1. hexagonal La2O3 in P-3m1, pair made of fluorine on the oxygen site and hafnium on the lanthanum site (FO–HfLa), charge -1, spin 1/2, on the O site with 6 La at a mean 2.73 Å, about C1 symmetry, nucleus: La with 7 O at 2.39 to 2.99 Å, 3.75 Å from the atom with the most spin: HSE06 (remark: the cell is far too small for this state; the isotropic part lacks core polarization) ¹³⁹La A-tensor principal component (smallest in magnitude) 12.9 MHz, intermediate-magnitude principal value of the ¹³⁹La hyperfine tensor 13.2 MHz, largest-magnitude principal value of the ¹³⁹La hyperfine tensor 40.5 MHz